crystal & space group & system & functional & remark & result & expt. \\
\hline
CoMnO$_{6}$Pb$_{2}$ & R3 & - & r2SCAN+U & - & largest local moment 2.69 Bohr magnetons; spontaneous magnetization 0.58 T; energy of the lowest non-ferromagnetic order relative to the ferromagnetic state 3 meV per magnetic atom & - \\
zinc-blende GaN & F-43m & temperature: 300 & Boltzmann equation in PET-MAD, on a structure that the potential relaxed and DFT didn't & - & mean phonon thermal conductivity κ$_{ph}$ at 300 K from the Peierls-Boltzmann equation with a learned interatomic potential 219.91 W/mK; largest principal value of the lattice thermal conductivity tensor at 300 K (machine learning interatomic potential, phonon BTE) 219.91 W/mK; lowest principal lattice thermal conductivity (LTC) at 300 K from a phonon BTE calculation with a machine learning potential (MLP) 219.91 W/mK; ratio of maximum to minimum directional lattice thermal conductivity at 300 K from the Boltzmann transport equation with a machine learning interatomic potential 1.00; Tr(κ$_{L}$)/3 of the isotope-pure crystal at 300 K from the phonon Boltzmann equation with an ML interatomic potential 320.74 W/mK; MLIP-predicted mean relative line width of the phonon modes at 300 K from the Peierls-Boltzmann equation 0.15 % & GaN (wurtzite, P63mc): thermal conductivity 2 W/(cm K) \\
Al$_{3}$Ge$_{2}$ReRu$_{2}$ & P4/mmm & - & Meep, on r2SCAN & - & image contrast of the mask's dense lines 94.6 %; mask's best-focus shift between two pitches 5.1 nm & - \\
AsS$_{11}$Tm$_{10}$ & C2/m & - & r²SCAN & 4f levels left out & calculated VBM–CBM gap 0.0 eV & - \\
Ge$_{2}$HfO$_{6}$ & P4$_{2}$/mnm & - & G0W0 with spin-orbit coupling & - & calculated VBM–CBM gap 5.0 eV & - \\
Ge7Se & C2/m & (100) surface & r²SCAN & - & E$_{surf}$ 0.1 J/m2 & - \\
Ge$_{5}$Li$_{12}$Mg$_{4}$Pd$_{5}$Te$_{3}$ & R3m & - & r2SCAN+rVV10, for the best-conducting or the mean polarisation & - & lowest plasmon resonance energy (max-conductivity or avg. polarization) 1.98 eV & - \\
LaNaPb$_{4}$Se$_{6}$ & I4$_{1}$/amd & temperature: 300 & r²SCAN & - & r2SCAN BTE lattice thermal conductivity along c at 300 K 0.89 W/mK & - \\
NdLuSc2O6 & Ibca & - & r²SCAN & - & modulus of rigidity (G) 69 GPa; Young's modulus (Y) 182 GPa & - \\
GeLi$_{3}$Rh$_{2}$ & P$\bar{3}$m1 & - & r²SCAN & - & net magnetic moment μ 0.0 μ_B/atom & - \\
F$_{6}$NORuSc & Aea2 & - & r2SCAN+rVV10, harmonic & - & r2SCAN wavenumber of the lowest Γ-point optical phonon (negative when imaginary) 28 1/cm; highest zone-centre mode frequency from r²SCAN, neglecting LO–TO splitting 2056 1/cm; DFT (r2SCAN) frequency of the lowest-lying period-doubling lattice mode (imaginary taken as negative) 19 1/cm; wavenumber of the largest imaginary mode at the r²SCAN level (written as negative, 0 if absent) 0 1/cm; highest lattice vibrational frequency from the r2SCAN meta-GGA 2079 1/cm; first moment of the normalized r2SCAN phonon density of states 370 1/cm & - \\
Hf$_{2}$S$_{4}$Zn & Fd$\bar{3}$m & - & r²SCAN & - & plasma energy (minimum over polarisation directions) 3.27 eV; ratio of the two largest principal plasma energies (smaller/larger) 1; total solar absorptance of a smooth, flat surface 56 %; light transmittance τ$_{v}$ of a layer of thickness 10 nm under daylight illumination 91 %; quasi-static Q$_{LSPR}$ (−ε$_{1}$/ε$_{2}$) at 633 nm 0.00; reflectivity at 633 nm 3 % & - \\